With r2SCAN+U, we obtain for BaCaCrF7 (space group P2/c) a hole mass (at 3° from a) of 23 m_e and a hole mass (along b) of 46 m_e.
Calculations on Sr3Al2P4 (space group Pnnm) with r2SCAN+rVV10 yield a hole mass (along c) of 0.24 m_e, a hole mass (along b) of 1.2 m_e and a hole mass (along a) of 4.7 m_e.
With r²SCAN, we obtain for Na2CdTiO4 (space group I-4) a hole mass (in the ab plane) of 4.3 m_e and a hole mass (along c) of 6.9 m_e.
Calculations on Cs3Y2PuTe6 (space group C2/m) with r2SCAN+rVV10 yield a hole mass (at 5° from a) of 0.27 m_e, a hole mass (along b) of 0.87 m_e and a hole mass (at 5° from the normal to the ab plane) of 3.5 m_e.
With r2SCAN+U, we obtain for Sr10Mg4FeMo5O30 (space group P-1) a hole mass (along [110]) of 5.7 m_e.
With r2SCAN+rVV10, we obtain for Ba2GaGeP (space group P21/m) a hole mass (along b) of 0.091 m_e, a hole mass (at 8° from c) of 0.66 m_e and a hole mass (at 8° from the normal to the bc plane) of 3.5 m_e.
Calculations on Ag5AuF4 (space group Cm) with r²SCAN yield a hole mass (at 2° from a) of 1.4 m_e, a hole mass (along b) of 22 m_e and a hole mass (at 2° from the normal to the ab plane) of 22 m_e.
With r²SCAN, we obtain for ordered Rb0.5K0.5Fe2S3 (space group Amm2) a hole mass (along a) of 3.8 m_e, a hole mass (along c) of 16 m_e and a hole mass (along b) of 17 m_e.
With r²SCAN, we obtain for NdTa3O9 (space group P21/m) a hole mass (along b) of 2.3 m_e, a hole mass (at 5° from [101]) of 3.4 m_e and a hole mass (at 27° from a) of 19 m_e.
Calculations on AgPdIrF6 (space group P42nm) with r²SCAN yield a hole mass (in the ab plane) of 12 m_e and a hole mass (along c) of 6.2 m_e.
Calculations on ordered Rb0.5Na0.5CoCl4 (space group P1) with r2SCAN+U+rVV10 yield a hole mass (at 13° from [111]) of 7.0 m_e, a hole mass (at 13° from a) of 17 m_e and a hole mass (at 30° from [01−1]) of 47 m_e.
With r2SCAN+rVV10, we obtain for NaLiCdTe2 (space group P3m1) a hole mass (in the ab plane) of 1.0 m_e and a hole mass (along c) of 2.1 m_e.